DFT results

With optB86b-vdW, we obtain for PbCdSSe (R3m, no. 160) (remark: doubtful: it includes the strain energy of another functional's geometry) an enthalpy of formation of -0.6 eV atom⁻¹.
With MACE-MPA-0+D3(BJ) (machine-learned potential), we obtain for a neutral Te-on-Se antisite (3-fold site) in InSbSeTe2 (Cm) (30-atom cell, from the pure elements) a formation enthalpy of 0.2 eV.
Calculations on Co$_3$Cu$_3$Sn$_2$ (Pmm2, no. 25) with GGA-PBEsol yield an atomic volume of 13 Å3/atom.
With GGA-PBE, we obtain for defect chalcopyrite ZnGa$_2$Te$_4$ (I$\bar{4}$, no. 82) an electron band mass of 0.11 m0.
With PBE+D3(BJ), we obtain for a two-dimensional (2D) nanosheet of Hf$_2$VS$_4$Se$_2$ (Cm, no. 8) (1L) an average nearest-neighbor distance of 2.487 Å, a height difference Δz between the highest and lowest atoms of 3.140 Å, a lattice parameter a of 3.530 Å and a cell length b of 18.32 Å.
Calculations on CoNi$_4$Al$_3$Si$_2$ (Amm2, no. 38) with BLYP yield a magnetization M of 0.0 μB per atom.
Calculations on the (100) surface plane of LaRhGe$_3$ (I4mm, no. 107) (film thickness 4.4 Å) with LDA yield a work function φ of 4.4 eV.
Calculations on the (100) surface plane of SnGeO$_4$ (P$\bar{4}$2$_1$m, no. 113) (film thickness 9.2 Å) with HSE06@PBE yield a theoretical band gap E$_g$ of 3.3 eV.
Calculations on a bromine-for-tellurium substitution (Br$_{\mathrm{Te}}$) (site 1 of 2) in a sheet of MoSeTe (with 8.33% bromine) with GGA-PBEsol (remark: doubtful) yield a work function φ of 4.7 eV.
With GGA-PBE, we obtain for a neutral hafnium-on-tin antisite defect (Hf$_{\mathrm{Sn}}$) in HfSnO$_4$ (Cmmm, no. 65) (24-atom supercell) an average displacement of first-nearest-neighbor atoms away from the defect site of -0.001 Å and a maximum host-atom displacement of 0.008 Å.
With GGA-PBE, we obtain for a neutral cadmium vacancy (V$_{\mathrm{Cd}}$) in Cd$_3$ZnS$_4$ (P$\bar{4}$3m, no. 215) (32 atoms per supercell, pure elements as reference) (remark: doubtful: it includes the strain energy of another functional's geometry) a formation enthalpy of 3.5 eV.
Experiment gives BN (cubic, F-43m) an electron affinity of -0.3 eV. With r2SCAN+rVV10, we obtain for a sheet of BN (P-6m2) (2 layers) (remark: doubtful) an electron affinity of 1.0 eV.
With GGA-PBE, we obtain for Y$_3$InN$_4$ (R$\bar{3}$m, no. 166) a lattice parameter a of 3.457 Å, a c-axis length of 33.14 Å, a theoretical density of 6.355 g/cc, an average nearest-neighbor distance of 2.420 Å and a mean nearest-neighbour (NN) distance of indium for a coordination number of 6 of 2.406 Å.
Calculations on neutral Vac(S) (next to 1 Mo and 2 Re) in WMo2ReS8 (Pmm2) (24-atom cell, from the pure elements) with r2SCAN+D3(BJ) yield a formation enthalpy of 1.6 eV.
Calculations on OsRuB$_4$ (Pmm2, no. 25) with PET-OMat-S (machine-learned potential) yield an enthalpy of formation of -0.2 eV atom⁻¹.
Calculations on the (110) surface plane of Mg$_2$CdZnO$_4$ (P4mm, no. 99) (film thickness 6.6 Å) with GGA-PBEsol yield an average nearest-neighbor distance of 2.100 Å, a film thickness (nucleus to nucleus) of 4.809 Å and a closest atom–atom distance of 2.035 Å.
Calculations on a sheet of GeSSe (P3m1) (2 layers) with CHGNet 0.3.0+D3(BJ) (machine-learned potential) yield a cleaving energy of 0.4 J m-2.
Calculations on the (010) surface plane of TiMo (Cmmm, no. 65) (film thickness 14.0 Å) with GGA-PBE yield a specific surface energy of 2.2 J m-2.
With PBE+D3, we obtain for the (100) surface plane of In$_4$GaP$_2$As$_3$ (Imm2, no. 44) (film thickness 4.2 Å) an ionisation energy of 5.2 eV.
In the lab, Li2CO3 (monoclinic, C2/c) shows a formation enthalpy of -2.0996 eV/atom (298 K). Calculations on Li$_2$CO$_3$ (P2$_1$/m, no. 11) with GGA-PBEsol yield an enthalpy of formation of -1.9 eV atom⁻¹.
Calculations on Mo substituting for Ta in TaNbC (P3m1) (1 in 9) with GGA-PBE yield a lattice parameter a of 3.124 Å, a c-axis length of 4.963 Å, a mean distance between the dopant and its 3 nearest neighbours of 2.152 Å and a volume change per atom of -0.523 %.
With GGA-PBEsol, we obtain for the (010) surface plane of brookite TiO$_2$ (film thickness 9.2 Å) an average nearest-neighbor distance of 1.850 Å, a film thickness (nucleus to nucleus) of 8.821 Å and a closest atom–atom distance of 1.787 Å.
Calculations on a two-dimensional (2D) nanosheet of AlBr$_3$ (C2/m, no. 12) (3-layer) with r2SCAN+rVV10 yield an ionisation energy of 7.3 eV.
With LDA, we obtain for a (10$\bar{1}$1) thin film of TiO (thickness ≈ 7 Å, Se substituted for the outermost O) a work function φ of 4.6 eV.